wurtzite beryllium oxide in P63mc, no. 186 / r2SCAN's bands and phonons, by Fröhlich's formula / Fröhlich coupling α of the more strongly coupled carrier, with r2SCAN's phonons 3.1
rocksalt calcium selenide / r2SCAN's bands and phonons, by Fröhlich's formula / Fröhlich coupling α of the more strongly coupled carrier, with r2SCAN's phonons 1.6